1. a-InGaZnO4 (cooling rate 3 K/ps), O atom (bonded to 1 Ga and 2 Zn; to 1 In, 1 Ga and 2 Zn without the defect; 2.64 Å from the defect) at interstitial H (charge -1; as a hydroxyl; nearest metals Zn at 2.3 Å, Zn at 2.5 Å, In at 2.6 Å, In at 2.6 Å and Ga at 3.0 Å): LAK on r2SCAN geometries (remark: such values missed their lab check; a learned potential made the glass; it may ionize in a larger cell; metals trap two of the electrons, and in HSE06 such forms are almost never as stable as charge +1) ¹⁷O quadrupole coupling C_Q (eQV_zz/h) -3.42 MHz